- Th2COCl2 (space group P-4m2): r2SCAN E_f -2.38 eV atom⁻¹